DFT results

[PBEsol] hcp aluminium, (11-20) face, film thickness 9.9 Å: calculated band-gap energy = 0.00 eV [experimental value: bulk Al (Fm-3m): band gap 0 eV (a metal, no gap)]
[GFN1-xTB (tight binding)] SiGe3C4 (Pm-3m, cubic): V/N = 10.2 Å3/atom
[PBE] Co2NiPtB2 (Fmm2): magnetization M = 0.26 μB/atom
[PBE+D3(BJ)] GaAlNP (Pmm2), Si substituting for N, 25% Si (remark: doubtful: the average over energy may be far from the value at the Fermi level itself, and can even change the other way): electronic density of states near the Fermi level (within about 0.4 eV) = 0.169 states/eV per atom
[PBEsol] pyrite-type copper disulphide: formation enthalpy = -0.20 eV per atom
[LDA] BiSbSeTe2 (Pm, monoclinic): bulk modulus B = 39 GPa
[PBEsol] Pb3SeTe2 (P-3m1, trigonal): calculated largest energy gap near the Fermi level = 0.599 eV, calculated ε(lowest unoccupied) − ε(highest occupied) = 0.599 eV
[LDA] GeTe (germanium monotelluride), (11-20)-oriented slab, ~13 Å thick: calculated lowest direct band-gap energy E_dir = 0.717 eV
[PBE+D3(BJ)] WMo3S6Se2 (P3m1), neutral Mo vacancy (site 2 of 3), 36-atom cell: average outward displacement of the defect's nearest neighbors = -0.009 angstrom, maximum host-atom displacement Δr_max = 0.181 angstrom
[r2SCAN] Mg2Sc intermetallic (P63/mmc, hexagonal), Cd at the Mg position, 1 out of 16: cell parameter a = 3.241 angstrom, unit-cell parameter c = 15.52 angstrom, average distance from the dopant site to its 12 nearest neighbors = 3.198 angstrom, change in average atomic volume = -0.644 %
[optB88-vdW] gallium yttrium aluminum nitride (GaYAlN3) (C2/m, monoclinic): V/N = 11.2 Å3/atom
[r2SCAN] 2H-tungsten telluride, nanosheet, 1 monolayer: calculated lowest direct band-gap energy E_dir = 1.227 eV
[PBEsol] TiSi2 (titanium disilicide), (001)-oriented slab, ~7 Å thick, outermost Si replaced by Al: average distance from each atom to its closest neighbor = 2.535 angstrom, thickness d from the bottommost to the topmost atom = 5.867 angstrom, nearest-neighbor distance between a substituted site and the rest of the film = 2.557 angstrom
[PBE] indium gallium nitride (InGaN2) (P3m1, trigonal), (11-20) face, film thickness 10.2 Å: average distance from each atom to its closest neighbor = 1.981 angstrom, separation of the film's two opposite outermost atomic planes = 8.866 angstrom, minimum distance between any two atoms = 1.867 angstrom
[PBEsol+D3(BJ)] Cs3HF2 (Immm, orthorhombic): calculated band-gap energy = 3.23 eV
[HSE06@PBE] strontium magnesium selenide (SrMgSe2) (R-3m, rhombohedral), -1.5% biaxial strain in the (0001) plane ({111} of the parent cubic lattice): calculated largest energy gap near the Fermi level = 3.353 eV, calculated ε(lowest unoccupied) − ε(highest occupied) = 3.353 eV